Simulation summary

## Sn$_2$SeS [P2$_1$/m]
r²SCAN+rVV10 results
rigidity modulus: 20 GPa
Young's modulus: 51 GPa

## GeSi7C8 [P3m1]
DFT-r2SCAN results
calculated band-gap energy: 2.67 eV

## Rh5CuIn6 [Pmmn], (001) surface
DFT-r2SCAN results
molecular H$_2$ adsorption energy (DFT, r2SCAN): -0.29 eV

## Sc$_3$Mn$_4$Fe$_{14}$In$_4$Sn$_{14}$ [Amm2]
DFT-r2SCAN results
average volume per atom: 17.4 Å³ per atom

## Na$_2$Mg$_5$Al$_{18}$O$_{32}$F$_2$ [R3m]
DFT-r2SCAN results
bulk modulus K: 139 GPa

## Cu$_2$NiO$_4$ [C2/c]
r²SCAN+U+rVV10 results
bulk modulus K: 155 GPa

## Zr$_2$Ta$_2$In$_2$C$_3$ [P-3m1]
DFT-r2SCAN results
calculated band-gap energy: 0.00 eV

## Mg5Pd2Pt4Tl [P4/mmm], (001) surface
DFT-r2SCAN results
remark: on (001), S nearest to Tl, H to Pd
r2SCAN H$_2$S(g) dissociative chemisorption barrier: 0.55 eV
r2SCAN H$_2$S* dissociation barrier: 0.69 eV
r2SCAN TS energy for H$_2$S dissociation relative to the gas-phase molecule and clean surface: 0.55 eV

## MnFeSi [Pnma]
DFT-r2SCAN results
bulk modulus K: 169 GPa

## Cu$_2$IBr [I-42d]
HSE06 with spin-orbit coupling results
E$_g$,dir − E$_g$ (HSE06+SOC): 0.00 eV
HSE06 energy gap without minus with spin-orbit interaction: 0.14 eV

## NiMo2O7 [P-1]
DFT-HSE06 results
calculated smallest direct band-gap energy E$_g$,dir: 3.73 eV
calculated energy gap including spin-orbit interaction: 3.62 eV
mass density: 5.08 g/cm3
E$_{hull}$ (compound itself excluded from the hull): 66 meV atom⁻¹

## Mg$_3$Ni$_2$ [P2$_1$/m], (100) slab
DFT-r2SCAN results
remark: on (100), next to Mg and Ni
r2SCAN H$_2$(g) dissociative chemisorption barrier: 0.32 eV
r2SCAN TS energy for H$_2$ dissociation relative to the gas-phase molecule and clean surface: 0.32 eV
adsorption energy ΔE$_{ads}$ of H$_2$ dissociated into neighboring fragments, calculated with r2SCAN: -1.06 eV

## Gd$_3$CuO$_6$ [P-1]
DFT-HSE06 results
magnetization M: 0.00 μ_B/atom

## Sr$_3$PbSe$_4$ [Cmcm]
r²SCAN+rVV10 results
magnetization M: 0.00 μ_B/atom

## molybdomenite (PbSeO$_3$), (11-1) slab
r²SCAN+rVV10 results
γ$_{surf}$: 0.39 J m⁻²

## Li$_7$BiTe$_2$ [I4/mmm], neutral tellurium vacancy (V$_{\mathrm{Te}}$), Te-rich
r²SCAN+rVV10 results
E$_{form}$: 4.27 eV

## NaWSiBP$_4$ [R3m]
DFT-HSE06 results
calculated band-gap energy: 0.75 eV

## MoSb$_3$ [Cmce]
DFT-HSE06 results
calculated band-gap energy: 0.00 eV

## B1 ThC, (100) slab
r²SCAN+rVV10 results
WF: 2.93 eV

## GaAlN$_2$ [Pna2$_1$]
an optimally tuned hybrid (PBE-based, with a spin-orbit correction) results
calculated E$_g$,dir − E$_g$,fund (OT hybrid functional): 0.00 eV

## Zr$_5$Ge$_3$ [P6$_3$/mcm]
DFT-r2SCAN results
mean formation energy of a set of vacancies: 2.27 eV

## Na2ScInS4 [R-3m]
r²SCAN+rVV10 results
average volume per atom: 20.2 Å³ per atom

## Ba$_4$Ca$_8$H$_{21}$F$_3$ [P-62m]
DFT-r2SCAN results
formation energy per atom: -1.05 eV atom⁻¹

## SrLa2O3S [R3m], (0001) surface
DFT-r2SCAN results
γ$_{surf}$: 0.84 J m⁻²

## OsGe$_2$ [C2/m], (20-1) slab
r²SCAN+rVV10 results
WF: 4.96 eV

## Sc7GaN7 [P4/mmm]
DFT-r2SCAN results
calculated band-gap energy: 0.00 eV

## Pt$_2$BiSb [Pmma]
r²SCAN+rVV10 results
rigidity modulus: 34 GPa
Young's modulus: 93 GPa

## AgCu$_2$TaTe$_2$S$_2$ [Cmm2], hydrogen interstitial (H$_{\mathrm{i}}$)
the study of a defect (r²SCAN, against HSE06's band edges) results
defect formation energy E$_f$ (E$_F$ at midgap, most favorable chemical potentials): 2.00 eV

## SrCaSeS [R3m]
DFT-HSE06 results
calculated band-gap energy: 3.10 eV

## Sr$_4$Bi$_2$O [I4mm]
G0W0@r²SCAN (with r²SCAN's spin-orbit coupling added) results
calculated smallest direct gap from G0W0 with spin-orbit coupling: 1.52 eV
calculated difference between the direct and fundamental band gaps (G0W0+SOC): 0.10 eV

## MnBe [Pm-3m]
DFT-r2SCAN results
formation energy per atom: -0.14 eV atom⁻¹

## TiTaVCo$_3$Sn$_2$Bi [Cm]
DFT-r2SCAN results
mass density: 9.75 g/cm3
E$_{hull}$ (compound itself excluded from the hull): 79 meV atom⁻¹
cohesive energy of the solid: 4.66 eV atom⁻¹